* the gas-phase ion-pair formation e⁻ + SOF → SF⁺ + O⁻ + e⁻: r²SCAN-D4//ωB97X-D3(BJ) (remark: not checked against measurements) 0 K thermochemical threshold energy 14.14 eV
* an isolated pair of neutral Zn and Bi atoms, lowest electronic state found, head-on collision, by centre-of-mass energy: scalar-relativistic LDA (remark: not checked against measurements; lacks spin-orbit coupling, which matters here) distance of closest approach r_0 at E = 1 eV 2.033 Å, distance of closest approach r_0 at E = 3 eV 1.884 Å, distance of closest approach r_0 at E = 10 eV 1.659 Å, distance of closest approach r_0 at E = 30 eV 1.421 Å, distance of closest approach r_0 at E = 100 eV 1.155 Å
* polar orthorhombic (Pca21) ZrO2 with In on 6.25% of the cation sites and compensating vacancies on 1.56% of the O sites, stress-free, one quasi-random Zr30In2O63 cell: DFT (r2SCAN) (remark: not checked against measurements) orientationally averaged ε_∞ 4.98
* V_O in low-density a-InGaZnO4 (4.75 g/cm³), mean over samples: r²SCAN + transition-state theory (remark: a learned potential made the glass; not checked against measurements) defect diffusivity at 100 °C in charge state +2, as log10(D in cm²/s) -21.9, defect diffusivity at 200 °C in charge state +2, as log10(D in cm²/s) -17.6, defect diffusivity at 300 °C in charge state +2, as log10(D in cm²/s) -14.7, defect diffusivity at 400 °C in charge state +2, as log10(D in cm²/s) -12.8
* gas-phase bond fission of WO2I yielding WOI + O: PBE0-D3(BJ)//ωB97X-D3(BJ) (remark: not checked against measurements) BDE(0 K) 6.92 eV
* third transition state in the aqueous cleavage of the Si-O bond of Si(OH)3-OAl(OH)3⁻ (a cluster model of a silicate of Al) by acid hydrolysis with H3O⁺, 3 further explicit waters, etchant at 1 mol/L, associative path; at this point: Si-O breaks and H transfer: ωB97M-V/SMD//B3LYP-D4 WBI of the Si–O bond to the leaving group 0.34, intrinsic atomic orbital partial charge on the central silicon atom 1.88 e, intrinsic atomic orbital (IAO) charge of the departing oxygen -0.87 e
* O⁻ production by DEA to gas-phase SbOF3 with SbF3 as the neutral fragment: B2GP-PLYP-D3(BJ)//ωB97X-D3(BJ) (remark: not checked against measurements) 0 K thermochemical threshold energy 0.52 eV
* a-InGaZnO (In:Ga:Zn = 3:1:2), O atom (neighbours Ga at 1.95 Å (which has 5 O), In at 2.05 Å (5 O), In at 2.15 Å (6 O), In at 2.35 Å (4 O); 2.9 Å from the defect) at an O vacancy (charge 0; the missing O was bonded to 3 In and 1 Zn; nearest metals Zn at 1.6 Å, In at 1.9 Å, In at 2.5 Å, In at 2.9 Å and In at 3.1 Å): DFT (r2SCAN) (remark: such values missed their lab check; a learned potential made the glass; it may ionize in a larger cell) ¹⁷O QCC (C_Q) 2.23 MHz, quadrupole asymmetry parameter η 0.65